Computed values

## interstitial hydrogen near the HfO2/Ge(001) heterointerface, 0.2 Å into the amorphous HfO2 from interface 1, the upper (001) face of Ge against HfO2, bonded to 1 O at charge +1, bonded to 1 O at charge -1
r²SCAN results
remark: one site in one model; a metastable level in HSE06; includes a wider rearrangement of the stack; the H stays a proton, with its electrons on the stack's own atoms; the same calculation in HSE06 missed its lab check
ε(0/-1) − E_VBM, Ge: 0.25 eV